Computed values

Q: What does r²SCAN+rVV10 give for a gain peak (mostly the C-H stretch of CH2 bonded to C and N) in the infrared difference spectrum (after less before, reacting groups only, field normal to the surface, 20 cm-1 line width) of the step O-H* + SiMe3(NC4H8) → O-SiMe2(NC4H8)* + CH4 on OH-terminated α-cristobalite SiO2(101) with 4.9 single Si-OH groups per nm² (cell area 1.6 nm²) (remark: such values missed their lab check in r2SCAN+rVV10; the product may have lower forms)?
A: The ν̃_harm is 2955 cm⁻¹.

Q: What does ωB97M-V//ωB97X-D3(BJ) give for gaseous Pt(NH2)2F4 (remark: spin-contaminated; a species has a lower, rearranged form)?
A: The E_T − E_S is 4.4 kJ mol⁻¹.